DFT results

Sr<sub>2</sub>V<sub>3</sub>O<sub>9</sub> [Cc], element: V by PBEsol+U+V -> average linear-response Hubbard U 6.32 eV, mean linear-response V (metal–ligand) 1.48 eV, PBEsol+U+V d-orbital weight at the VBM 14 %
A15 Zr<sub>3</sub>Sn, (310) face by r2SCAN -> surface formation energy 1.62 J m-2
Sc<sub>5</sub>S<sub>7</sub> [C2/m] by r2SCAN -> formation energy from the elements -2.16 eV atom⁻¹
Ta<sub>4</sub>W<sub>3</sub>Ru [Pmmm], (112) face by r2SCAN -> work function 4.75 eV
Bi2SnMg [I-42d] by Meep, on r²SCAN+rVV10 -> dense-line contrast of the mask 93.0 %, mask ΔBF between two pitches 15.4 nm
Pd2CrSe4 [C2/m], gap: HSE06, wavelength: 365, period: 100, width: 30, height: 150 by Meep, on r²SCAN -> 365 nm extinction ratio as a wire-grid polarizer 20.1 dB, wire-grid polarizer transmittance at 365 nm 64 %
Hf<sub>2</sub>ZnN [P6<sub>3</sub>/mmc] by r²SCAN, with independent particles -> film k at 193 nm 1.64, Re(ñ) of the film at 193 nm 2.17, thickness for OD 3 at 193 nm 64 nm
NaCl-type ThSe by r2SCAN -> K<sub>0</sub> 107 GPa [experimental value: bulk modulus 125 GPa]